In1 S4 Sc8 [I4/m] by r2SCAN → atomic volume 20.7 Å^3/atom
Ta3 V1 W4 [P4/mmm], (110) slab, 11.2-Å-thick slab by LDA → work function 4.57 eV
Ga1 S3 Se1 Zr2 [C2/m] by PET-OMat-S (machine-learned potential) → atomic volume 24.6 Å^3/atom
alpha-Sr₂VO₄ [I4/mmm], (100) slab, 9.4-Å-thick slab by r2SCAN+rVV10 → DOS within ~0.2 eV of EF 0.148 states/eV per atom, spin polarisation near the Fermi level 94.86 %, largest local spin magnetic moment μ_spin 1.107 μ_B
B2 C1 S3 Zr6 [P-1], selenium atom occupying a sulfur lattice site (site 1 of 2), substituted fraction x = 1/9 by r2SCAN → DOS within ~0.4 eV of EF 0.315 states/eV per atom
HfZr3S6 [C2/m], Se substituting for S (site 2 of 2), 1 in 18 by HSE06 (remark: doubtful: the cells may differ in a second way, such as a distortion that only some of them made, so their differences needn't come from the stated change) → DOS within ~0.4 eV of EF 0.253 states/eV per atom
Mo5 W2 [I4/mmm], neutral antisite tungsten on the molybdenum sublattice (next to 8 W), 35 atoms per supercell by HSE06 → DOS within ~0.4 eV of EF 0.427 states/eV per atom
Ge3C4 [Cm], Ga substituting for Ge (site 4 of 6), 1 in 18 by PBEsol → DOS within ~0.4 eV of EF 0.184 states/eV per atom
Ge1 In2 [Fm-3m], (110) slab, 11.9-Å-thick slab by r2SCAN → E_surf 0.40 J m-2
HgGeSe [Pmn21], (100) surface, 11.6 Å film by PBEsol+D3(BJ) → valence band maximum below the vacuum level 4.58 eV
N4 Ta1 Ti2 Zr1 [P2/m], antimony atom occupying a tantalum lattice site, substituted fraction x = 1/4 by HSE06 → ΔE_sub 6.22 eV
Au5Ga2Ge2 [C2/m] by PET-OMAD-S (machine-learned potential) → formation energy per atom -0.07 eV atom⁻¹
Au1 Ca1 Pd1 [C2/m], cadmium atom occupying a gold lattice site, substituted fraction x = 1/12 by HSE12s → DOS within ~0.4 eV of EF 0.287 states/eV per atom
Bi1 K1 S1 Se1 [R3m], (11-20) slab, 4.2-Å-thick slab by WC (remark: doubtful: it includes the strain energy of another functional's geometry) → E_surf 0.30 J m-2
Ag1 Cu1 Mg3 Y3 Zn1 [P3], tin atom occupying a zinc lattice site, substituted fraction x = 1/6 by HSE06 → ΔE_sub -1.32 eV
Mo1 Rh2 [Pnma] by PET-OMat-S (machine-learned potential) → bulk modulus 259 GPa